Computed values

BEEF-vdW on rev-vdW-DF2 geometries gives an ordered monolayer of the carboxylic acid C13H23F3O2 (R-COOH → RCOO* + H*, R = 12,12,12-trifluorododecyl, H* on a surface anion) on adsorbate-free AlN(10-10) (2-molecule cell, 4.32 molecules/nm²) (remark: this kind of calculation missed its lab check; such changes were mostly too negative) a WF shift vs. uncoated substrate (flat-band vacuum-level step) of 0.49 eV.